Simulation summary

La2Fe2GeSi3 in No. 38 by r2SCAN meta-GGA => density 5.93 g/cm³, cohesive energy 4.94 eV/atom, states at Fermi level 0.367 per eV per atom
PdCu2Bi in No. 12 by r2SCAN+rVV10 => density 11.05 g/cm³, energy above competing phases 48 meV/atom, cohesive energy 3.92 eV/atom, states at Fermi level 0.34 per eV per atom
Nb5Te8 in No. 10 by r2SCAN+rVV10 => density 7.43 g/cm³, cohesive energy 4.67 eV/atom, states at Fermi level 0.426 per eV per atom
ordered Sn0.5Ge0.25Si0.25 in No. 122 by r2SCAN meta-GGA => density 5.02 g/cm³, energy above competing phases 91 meV/atom, cohesive energy 3.68 eV/atom